Mg2SeBr2 in P-3m1, #164 / HSE06+D3(BJ) / calculated smallest direct gap: 4.301 eV
Rb2YScS4 in P2/m, #10 / HSE06 / calculated smallest direct gap: 2.997 eV
AlInWO6 in P312 / HSE06 / calculated smallest direct gap: 3.943 eV
Pb4SnTe5 in R-3m, #166, -1% (0001) biaxial strain / HSEsol / calculated smallest direct gap: 0.879 eV [measured: Pb0.8Sn0.2Te (alloy, Fm-3m): band gap = 0.21 eV (300 K, p-type, electrolyte contact, near-surface region, capacitance-voltage extrapolation)]